Calculations on an O atom (bonded to 2 In, 1 Ga and 1 Zn at 1.80 to 2.22 Å) in amorphous phase of In-Ga-Zn-O with 3:1:1 cation stoichiometry (quenched sample no. 2, free of defects) with HSE06 on r2SCAN geometries (remark: such values missed their lab check; a learned potential made the glass) yield a quadrupole coupling C_Q of ¹⁷O of -2.40 MHz.
With LAK on r2SCAN geometries, we obtain for an O atom (bonded to 2 In and 2 Zn at 1.96 to 2.49 Å) in non-crystalline InGaZnO₄ (quenched sample no. 3, free of defects) (remark: such values missed their lab check; a learned potential made the glass) a quadrupole coupling C_Q of ¹⁷O of 3.67 MHz.
Calculations on an O atom (bonded to 4 In; 3.30 Å from the defect) at an O vacancy (charge 0; the missing O was bonded to 1 In and 3 Zn; nearest metals In at 1.5 Å, Zn at 1.7 Å, Zn at 2.4 Å, Zn at 2.4 Å and In at 3.4 Å) in a-InZnO (In:Zn = 1:1) with LAK on r2SCAN geometries (remark: such values missed their lab check; a learned potential made the glass) yield a quadrupole coupling C_Q of ¹⁷O of -1.89 MHz.
Calculations on an O atom (bonded to 1 In, 1 Ga and 1 Zn at 1.81 to 2.08 Å) in amorphous In-Ga-Zn oxide (In:Ga:Zn = 1:2:1) (defect-free, quenched sample 1) with r2SCAN with semicore states (remark: such values missed their lab check; a learned potential made the glass) yield a quadrupole coupling C_Q of ¹⁷O of 4.97 MHz.
Calculations on an O atom (bonded to 4 Zn at 1.96 to 2.09 Å) in amorphous In-Ga-Zn oxide (In:Ga:Zn = 1:1:2) (defect-free, quenched sample 3) with r2SCAN with semicore states (remark: such values missed their lab check; a learned potential made the glass) yield a quadrupole coupling C_Q of ¹⁷O of 4.56 MHz.
With HSE06 on r2SCAN geometries, we obtain for an O atom (bonded to 4 Zn; 3.22 Å from the defect) at an O vacancy (charge 0; the missing O was bonded to 1 In and 3 Zn; nearest metals Zn at 1.4 Å, Zn at 1.8 Å, In at 2.0 Å, Zn at 2.5 Å and Zn at 3.1 Å) in a-InZnO (In:Zn = 1:3) (remark: such values missed their lab check; a learned potential made the glass; the structure isn't a minimum in HSE06) a quadrupole coupling C_Q of ¹⁷O of -1.50 MHz.
Calculations on an O atom (bonded to 4 In; 3.34 Å from the defect) at interstitial H (charge -1; as H on metal; nearest metals In at 1.7 Å, In at 2.1 Å, In at 3.1 Å, Ga at 3.2 Å and Ga at 3.4 Å) in amorphous phase of In-Ga-Zn-O with 4:1:1 cation stoichiometry with LAK on r2SCAN geometries (remark: such values missed their lab check; a learned potential made the glass; usually not the lowest form at this charge) yield a quadrupole coupling C_Q of ¹⁷O of 1.43 MHz.
Calculations on an O atom (bonded to 2 Ga and 1 Zn; 3.79 Å from the defect) at interstitial H (charge -1; as H on metal; nearest metals Zn at 1.6 Å, In at 2.0 Å, In at 3.3 Å, Ga at 3.4 Å and In at 3.6 Å) in amorphous In-Ga-Zn oxide (In:Ga:Zn = 2:2:1) with HSE06 on r2SCAN geometries (remark: such values missed their lab check; a learned potential made the glass; usually not the lowest form at this charge; includes a lasting rearrangement of the glass) yield a quadrupole coupling C_Q of ¹⁷O of 5.44 MHz.
With r2SCAN with semicore states, we obtain for an O atom (bonded to 4 In at 2.12 to 2.19 Å) in non-crystalline In₂O₃ (quenched sample no. 3, free of defects) (remark: such values missed their lab check; a learned potential made the glass) a quadrupole coupling C_Q of ¹⁷O of 1.60 MHz.
With DFT-r2SCAN, we obtain for an O atom (bonded to 2 In and 1 Ga at 1.99 to 2.32 Å) in amorphous phase of In-Ga-Zn-O with 3:1:2 cation stoichiometry (quenched sample no. 2, free of defects) (remark: such values missed their lab check; a learned potential made the glass) a quadrupole coupling C_Q of ¹⁷O of 4.48 MHz and a field-gradient asymmetry η of 0.60.
With HSE06 on r2SCAN geometries, we obtain for an O atom (bonded to 1 Ga and 3 Zn; 3.85 Å from the defect) at interstitial H (charge +1; as a hydroxyl; nearest metals Zn at 2.3 Å, Zn at 2.4 Å, Ga at 2.5 Å, Zn at 2.5 Å and Zn at 2.6 Å) in a-GaZnO (Ga:Zn = 1:2) (remark: such values missed their lab check; a learned potential made the glass) a quadrupole coupling C_Q of ¹⁷O of 2.81 MHz.
With HSE06 on r2SCAN geometries, we obtain for an O atom (bonded to 1 In, 1 Ga and 2 Zn; 3.34 Å from the defect) at an O vacancy (charge 0; the missing O was bonded to 1 In and 3 Ga; nearest metals In at 1.8 Å, Ga at 2.0 Å, Ga at 2.3 Å, Ga at 2.3 Å and Zn at 3.5 Å) in amorphous phase of In-Ga-Zn-O with 2:3:1 cation stoichiometry (remark: such values missed their lab check; a learned potential made the glass; the sign means little, as η is near 1) a quadrupole coupling C_Q of ¹⁷O of 3.74 MHz.
With HSE06 on r2SCAN geometries, we obtain for an O atom (bonded to 1 In and 2 Zn at 1.87 to 2.06 Å) in amorphous In-Ga-Zn oxide (In:Ga:Zn = 2:1:1) (defect-free, quenched sample 5) (remark: such values missed their lab check; a learned potential made the glass) a quadrupole coupling C_Q of ¹⁷O of 5.31 MHz.
With r2SCAN with semicore states, we obtain for an O atom (bonded to 4 Zn at 1.89 to 2.10 Å) in a-GaZnO (Ga:Zn = 1:5) (quenched sample no. 1, free of defects) (remark: such values missed their lab check; a learned potential made the glass; the sign means little, as η is near 1) a quadrupole coupling C_Q of ¹⁷O of -2.50 MHz.
Calculations on an O atom (bonded to 1 Ga and 3 Zn; 3.30 Å from the defect) at interstitial H (charge -1; as a hydroxyl; nearest metals Zn at 2.5 Å, Ga at 2.6 Å, Zn at 2.6 Å, Zn at 2.6 Å and Zn at 2.6 Å) in amorphous Ga-Zn oxide (Ga:Zn = 1:1) with DFT-r2SCAN (remark: such values missed their lab check; a learned potential made the glass; it may ionize in a larger cell; metals trap two of the electrons, and in HSE06 such forms are almost never as stable as charge +1; includes a lasting rearrangement of the glass) yield a quadrupole coupling C_Q of ¹⁷O of 3.06 MHz and a field-gradient asymmetry η of 0.89.
Calculations on an O atom (bonded to 1 In and 2 Ga; to 2 Ga without the defect; 2.81 Å from the defect) at an O vacancy (charge 0; the missing O was bonded to 2 In and 2 Ga; nearest metals Ga at 1.5 Å, In at 1.9 Å, In at 2.3 Å, Ga at 2.5 Å and Ga at 3.4 Å) in a-InGaO (In:Ga = 1:2) with HSE06 on r2SCAN geometries (remark: such values missed their lab check; a learned potential made the glass) yield a quadrupole coupling C_Q of ¹⁷O of -4.61 MHz.
With LAK on r2SCAN geometries, we obtain for an O atom (bonded to 2 Ga and 2 Zn; 3.80 Å from the defect) at interstitial H (charge -1; as H on metal; nearest metals In at 1.8 Å, Zn at 2.2 Å, Zn at 2.9 Å, Zn at 2.9 Å and Ga at 3.1 Å) in amorphous phase of In-Ga-Zn-O with 1:3:2 cation stoichiometry (remark: such values missed their lab check; a learned potential made the glass; usually not the lowest form at this charge; includes a lasting rearrangement of the glass) a quadrupole coupling C_Q of ¹⁷O of 3.85 MHz.
Calculations on an O atom (bonded to 2 In and 2 Zn; 3.70 Å from the defect) at interstitial H (charge -1; as H on metal; nearest metals In at 1.9 Å, In at 1.9 Å, Zn at 3.5 Å, Zn at 3.5 Å and In at 3.6 Å) in amorphous phase of In-Ga-Zn-O with 4:2:3 cation stoichiometry with HSE06 on r2SCAN geometries (remark: such values missed their lab check; a learned potential made the glass; usually not the lowest form at this charge; includes a lasting rearrangement of the glass) yield a quadrupole coupling C_Q of ¹⁷O of 2.98 MHz.
Calculations on an O atom (neighbours Zn at 1.93 Å (which has 4 O), Zn at 2.02 Å (4 O), Zn at 2.05 Å (4 O), In at 2.26 Å (5 O); 3.93 Å from the defect) at an O vacancy holding one H (charge -1; as H on metal; the missing O was bonded to 3 In and 1 Ga; nearest metals Ga at 1.6 Å, In at 2.2 Å, In at 2.4 Å, In at 2.5 Å and Ga at 3.4 Å) in amorphous phase of In-Ga-Zn-O with 2:1:2 cation stoichiometry with LAK on r2SCAN geometries (remark: such values missed their lab check; a learned potential made the glass; the structure isn't a minimum in HSE06; it may ionize in a larger cell; metals trap two of the electrons, and in HSE06 such forms are almost never as stable as charge +1; the sign means little, as η is near 1) yield a quadrupole coupling C_Q of ¹⁷O of -2.45 MHz and a field-gradient asymmetry η of 0.90.
Calculations on an O atom (bonded to 4 In; 2.63 Å from the defect) at interstitial H (charge -1; as H on metal; nearest metals In at 1.9 Å, In at 2.0 Å, In at 2.7 Å, In at 2.9 Å and In at 3.4 Å) in a-InZnO (In:Zn = 5:1) with DFT-r2SCAN (remark: such values missed their lab check; a learned potential made the glass; usually not the lowest form at this charge; includes a lasting rearrangement of the glass) yield a quadrupole coupling C_Q of ¹⁷O of 2.88 MHz and a field-gradient asymmetry η of 0.84.
With LAK on r2SCAN geometries, we obtain for an O atom (bonded to 2 Ga and 1 Zn; 2.65 Å from the defect) at interstitial H (charge -1; as H on metal; nearest metals Ga at 1.6 Å, Ga at 2.1 Å, Ga at 2.9 Å, Zn at 3.1 Å and Zn at 3.2 Å) in amorphous Ga-Zn oxide (Ga:Zn = 2:1) (remark: such values missed their lab check; a learned potential made the glass; usually not the lowest form at this charge; includes a lasting rearrangement of the glass) a quadrupole coupling C_Q of ¹⁷O of 5.25 MHz.
With LAK on r2SCAN geometries, we obtain for an O atom (bonded to 1 In and 2 Ga; 2.73 Å from the defect) at an O vacancy holding two H (charge 0; as two H on metals; the missing O was bonded to 1 In and 2 Ga; nearest metals Ga at 2.1 Å, Ga at 2.4 Å, In at 2.5 Å, Ga at 2.9 Å and Ga at 3.3 Å) in amorphous phase of In-Ga-Zn-O with 1:4:1 cation stoichiometry (remark: such values missed their lab check; a learned potential made the glass) a quadrupole coupling C_Q of ¹⁷O of 4.18 MHz.